Computed values

aqueous [Zn(C6H6NO6)(H2O)2]⁻ ion, distorted octahedral, singlet, ligand bound by 1 amine N and 3 carboxyl O; ligand, in any protonation state: nitrilotriacetate
functional: ωB97M-V/SMD//B3LYP-D4 with no outer waters
ligand carboxyl O–Zn Wiberg bond order: 0.12
Zn–ligand Wiberg bond order (amine N donor): 0.10
smallest Wiberg bond order among the Zn–OH2 bonds: 0.09
highest WBI among the Zn–H2O bonds: 0.11